PBE run on YBaCuFeO5 [P4mm], (001) plane strained biaxially by -1.5%, remaining dimensions unchanged finished: mean nearest-neighbour distance = 2.061 Å, minimum first-shell distance around Ba = 2.749 Å, longest Ba–neighbour distance in the first coordination sphere = 2.934 Å
r2SCAN+rVV10 run on Sn3GeSe4 [Pm], +1% biaxial strain in the (001) plane, other dimensions held finished: mean nearest-neighbour distance = 2.686 Å, minimum first-shell distance around Sn = 2.734 Å, longest Sn–neighbour distance in the first coordination sphere = 2.794 Å
rev-vdW-DF2 run on ZnCl2 [R-3m], fixed NiCl2 cell finished: mean nearest-neighbour distance = 2.437 Å, mean bond length between the Zn site and its 6 nearest neighbours = 2.437 Å
PBEsol run on Sr2YTaO6 [Amm2], fixed Sr2ScTaO6 cell finished: mean nearest-neighbour distance = 2.073 Å, mean bond length between the Y site and its 6 nearest neighbours = 2.089 Å
PBE+D3(BJ) run on W3PtS2Se6 [P3m1], applied [1-100]–[0001] shear of +6.75% finished: mean nearest-neighbour distance = 2.499 Å, minimum first-shell distance around Pt = 2.533 Å, longest Pt–neighbour distance in the first coordination sphere = 2.579 Å
PBE run on SnWO5 [Pm], applied [100]–[010] shear of +3.6% (remark: doubtful: the cells may differ in a second way, such as a distortion that only some of them made, so their differences needn't come from the stated change) finished: mean nearest-neighbour distance = 1.898 Å
r2SCAN+D3(BJ) run on o-SiP2 [Pbam], applied [010]–[001] shear of +4.5% finished: mean nearest-neighbour distance = 2.240 Å, minimum first-shell distance around P = 2.232 Å, longest P–neighbour distance in the first coordination sphere = 2.326 Å
PBEsol run on wurtzite InAs [P63mc] finished: mean nearest-neighbour distance = 2.630 Å, a-axis lattice constant = 4.289 Å, c lattice constant = 7.048 Å, mean bond length between the In site and its 4 nearest neighbours = 2.632 Å [measured: a = 4.274 Å (wurtzite)]
PBE run on MgScGaO4 [R3m], uniaxial ε_[0001] = +4.5%, ε⊥ = 0 finished: mean nearest-neighbour distance = 2.021 Å, minimum first-shell distance around Mg = 2.007 Å, longest Mg–neighbour distance in the first coordination sphere = 2.073 Å
r²SCAN run on Hg4SSe3 [P3m1], (0001) plane strained biaxially by +2.4%, remaining dimensions unchanged finished: mean nearest-neighbour distance = 2.681 Å, minimum first-shell distance around Hg = 2.611 Å, longest Hg–neighbour distance in the first coordination sphere = 2.729 Å
PBE run on Al4SbAs3 [P-43m], uniaxial ε_[001] = +3%, ε⊥ = 0 finished: mean nearest-neighbour distance = 2.549 Å, minimum first-shell distance around As = 2.534 Å, longest As–neighbour distance in the first coordination sphere = 2.536 Å
PBE run on WGeSi [I4mm], +2% biaxial strain in the (001) plane, other dimensions held finished: mean nearest-neighbour distance = 2.653 Å, minimum first-shell distance around Ge = 2.639 Å, longest Ge–neighbour distance in the first coordination sphere = 2.755 Å
PBEsol run on FePdB [Ima2], fixed FeCoB cell finished: mean nearest-neighbour distance = 2.090 Å, mean bond length between the Pd site and its 15 nearest neighbours = 2.450 Å
PBEsol run on Sn4SiGe3 [P3m1], (0001) plane strained biaxially by +3%, remaining dimensions unchanged finished: mean nearest-neighbour distance = 2.666 Å, minimum first-shell distance around Sn = 2.620 Å, longest Sn–neighbour distance in the first coordination sphere = 2.696 Å
PBE run on In3Ga2SbN6 [P3m1], fixed In3Ga2AlN6 cell finished: mean nearest-neighbour distance = 2.021 Å, mean bond length between the Sb site and its 4 nearest neighbours = 2.226 Å
r²SCAN run on WMoN2 [P3m1], applied [1-100]–[11-20] shear of +1.5% finished: mean nearest-neighbour distance = 2.154 Å, minimum first-shell distance around W = 2.120 Å, longest W–neighbour distance in the first coordination sphere = 2.260 Å